First-principles data

At the B2GP-PLYP-D3(BJ)//ωB97X-D3(BJ) level, gaseous Mo(PMe3)2⁻ (sextet, anion of: bis(trimethylphosphine)molybdenum) (remark: a ground state's spin is unsure; more diffuse functions might bind the anion more; the ion is at best metastable) shows an electronic spin-state splitting E_quartet − E_sextet of -0.08 eV. At the B2GP-PLYP-D3(BJ)//ωB97X-D3(BJ) level, gaseous MoMe2⁻ (sextet, anion of: dimethylmolybdenum) (remark: a ground state's spin is unsure) shows an electronic spin-state splitting E_quartet − E_sextet of 0.08 eV. At the PBE0-D3(BJ)//ωB97X-D3(BJ) level, gaseous Mo(C2H4)⁺ (sextet, cation of: (ethylene)molybdenum) shows an electronic spin-state splitting E_quartet − E_sextet of 0.53 eV. At the ωB97M-V//ωB97X-D3(BJ) level, gaseous MoMeCl⁻ (sextet, anion of: chloro(methyl)molybdenum) shows an electronic spin-state splitting E_quartet − E_sextet of 0.45 eV. At the ωB97M-V//ωB97X-D3(BJ) level, gaseous FeF2(CO)2⁺ (sextet, cation of: dicarbonyldifluoroiron) (remark: a ground state's spin is unsure) shows an electronic spin-state splitting E_quartet − E_sextet of 0.10 eV. At the ωB97M-V//ωB97X-D3(BJ) level, gaseous FeBr2⁺ (sextet, cation of: iron dibromide) (remark: the quartet is spin-contaminated, so the true gap may differ much) shows an electronic spin-state splitting E_quartet − E_sextet of 0.50 eV. According to B2GP-PLYP-D3(BJ)//ωB97X-D3(BJ), gaseous FeS⁻ (sextet, anion of: iron monosulfide) (remark: the quartet is spin-contaminated, so the true gap may differ much; a ground state's spin is unsure) has an electronic spin-state splitting E_quartet − E_sextet of 0.17 eV. At the r2SCAN-D4//ωB97X-D3(BJ) level, gaseous MnOCl⁺ (sextet, rearranged, cation of: chlorooxomanganese) (remark: the quartet is spin-contaminated, so the true gap may differ much; a ground state's spin is unsure) shows an electronic spin-state splitting E_quartet − E_sextet of -0.55 eV.